Computed values

Calculations on Ge2Si5C5 (space group Cm) with r²SCAN yield a mean separation ⟨d⟩ between germanium and its 3 closest neighbors of 2.234 angstrom.